First-principles data

shorted MFM stack of RuAl(110)/o-Hf0.5Zr0.5O2(001) (Pca21)/RuAl(110), 8 cation planes thick, ordered alloy, CsCl-type RuAl strained to fit the film, abrupt single-domain model, polarization counted from cubic fluorite, with 1/2 O added for each outermost cation at its top interface, polarized toward the top interface, planes counted from the interface that the polarization points away from / r2SCAN+rVV10 (remark: not checked against measurements) / polar cation–anion offset (out of plane, cation plane no. 2) 0.28 Å / polar cation–anion offset (out of plane, cation plane no. 3) 0.29 Å / polar cation–anion offset (out of plane, cation plane no. 4) 0.29 Å / polar cation–anion offset (out of plane, cation plane no. 5) 0.29 Å / polar cation–anion offset (out of plane, cation plane no. 6) 0.29 Å / polar cation–anion offset (out of plane, cation plane no. 7) 0.30 Å